Simulation summary

Compound	Space group	Case	Functional	Remark	Result
ordered Sc0.5Al0.5N (010) surface	#33	3.4 Å film	PBEsol	-	valence band maximum below the vacuum level 4.34 eV
Lu2O3 (0001) surface	#164	16.9 Å film	PBE	doubtful: it includes the strain energy of another functional's geometry	surface energy per unit area 0.51 J m-2
pyrite-type NiAs2	Pa-3	-	PBEsol	-	N(E) within ~0.4 eV of EF 0.269 states/eV per atom; Voigt–Reuss–Hill shear modulus 65.43 GPa; isotropic Young's modulus in the Voigt–Reuss–Hill (VRH) scheme 168.9 GPa; elastic tensor component C11 276.9 GPa; elastic tensor component C12 63.25 GPa; elastic tensor component C44 46.61 GPa
Co2GaSn (110) surface	#123	4.3 Å film	PBE	-	surface energy per unit area 1.00 J m-2
MgZnTe2	P3m1	neutral Zn vacancy, 36-atom cell, from the pure elements	PET-MAD-S 1.6 (machine-learned potential)	-	energy of formation 2.44 eV
Ge-I (111) surface	-	6.7 Å film, hydrogen-capped	r2SCAN	-	EA 4.01 eV
Mg2ZnS3 (11-20) surface	#164	7.3 Å film	PBEsol	-	EA 3.70 eV
ordered Cs2Sb1.5AsP0.5	#8	-	PET-OMat-S (machine-learned potential)	-	V/N 46.3 A^3/atom